Calculated properties

According to PBEsol, TaSiC₂ (P3m1, No. 156) (under an applied pressure of 3 GPa) has a lattice constant a of 3.197 Å, a lattice constant c of 16.26 Å, a density of 8.067 g/cm³, a mean distance to the nearest neighbour of 1.949 Å, a shortest distance from Si to its first shell of neighbours of 1.867 Å and a longest distance from Si to its first shell of neighbours of 1.959 Å. According to PBEsol, Cu₂FeSnS₄ (Fmm2, No. 42) (ε_[100] = +1%, uniaxial) has a lattice constant a of 7.679 Å, a lattice constant b of 7.610 Å, a lattice constant c of 10.45 Å, a density of 4.677 g/cm³, a mean distance to the nearest neighbour of 2.281 Å and a shortest distance from Fe to its first shell of neighbours of 2.245 Å. In experiments on unstrained Cu2FeSnS4 (stannite, I-42m), the density is 4.4 g/cm³ (average for mineral). At the PBEsol level, L11 NiCu (R3̄m, No. 166) (ε_[0001] = +1.5%, uniaxial) shows a lattice constant a of 2.465 Å, a lattice constant c of 12.38 Å, a density of 9.346 g/cm³, a mean distance to the nearest neighbour of 2.465 Å, a shortest distance from Ni to its first shell of neighbours of 2.465 Å and a longest distance from Ni to its first shell of neighbours of 2.507 Å. At the rev-vdW-DF2 level, W₃MoTe₈ (P6̄m2, No. 187) shows a lattice constant a of 3.535 Å, a lattice constant c of 28.20 Å, a density of 9.075 g/cm³, a mean distance to the nearest neighbour of 2.735 Å, a shortest distance from Te to its first shell of neighbours of 2.731 Å and a longest distance from Te to its first shell of neighbours of 2.737 Å. According to PBE, In₅AlAs₂Sb₄ (P3m1, No. 156) has a lattice constant a of 4.536 Å, a lattice constant c of 22.25 Å, a density of 5.187 g/cm³ and a mean distance to the nearest neighbour of 2.736 Å. At the PBEsol level, cubic BaZrO3 (Pm-3m) (started as Pm-3m) shows a lattice constant a of 4.191 Å, a density of 6.240 g/cm³, a mean distance to the nearest neighbour of 2.269 Å and a shortest distance from Zr to another atom of 2.095 Å. Experiment gives it a = 4.181 Å (cubic perovskite) and a density of 6.26 g/cm³ (cubic, theoretical density). According to PBE+D3(BJ), W₃MoS₈ (P6̄m2, No. 187) has a lattice constant a of 3.152 Å, a lattice constant c of 24.23 Å, a density of 7.199 g/cm³, a mean distance to the nearest neighbour of 2.405 Å, a shortest distance from S to its first shell of neighbours of 2.399 Å and a longest distance from S to its first shell of neighbours of 2.407 Å. According to PBE+D3(BJ), Hg₂PI (R3m, No. 160) has a lattice constant a of 4.374 Å, a lattice constant c of 23.00 Å, a density of 7.308 g/cm³, a mean distance to the nearest neighbour of 2.614 Å, a shortest distance from Hg to its first shell of neighbours of 2.443 Å and a longest distance from Hg to its first shell of neighbours of 2.530 Å. According to PBEsol, YSc₂GaN₄ (Cm, No. 8) (under an applied pressure of 16 GPa) has a lattice constant a of 10.24 Å, a lattice constant b of 3.120 Å, a lattice constant c of 5.493 Å, a density of 5.833 g/cm³, a mean distance to the nearest neighbour of 2.138 Å and a shortest distance from Sc to its first shell of neighbours of 2.127 Å. According to PBE, InGaAl₂Sb₄ (P4̄m2, No. 115) (ε_[110] = -1%, uniaxial) has a lattice constant a of 4.459 Å, a lattice constant c of 12.68 Å, a density of 4.778 g/cm³, a mean distance to the nearest neighbour of 2.719 Å, a shortest distance from Ga to its first shell of neighbours of 2.708 Å and a longest distance from Ga to its first shell of neighbours of 2.708 Å. According to rVV10, CoPbH₃ (Cmcm, No. 63) (under an applied pressure of 2 GPa) has a lattice constant a of 3.286 Å, a lattice constant b of 13.61 Å, a lattice constant c of 4.988 Å, a density of 8.016 g/cm³, a mean distance to the nearest neighbour of 1.497 Å and a shortest distance from Co to its first shell of neighbours of 1.592 Å. At the rev-vdW-DF2 level, WMoSTe₃ (P3̄m1, No. 164) shows a lattice constant a of 3.441 Å, a lattice constant c of 27.36 Å, a density of 8.223 g/cm³ and a mean distance to the nearest neighbour of 2.636 Å.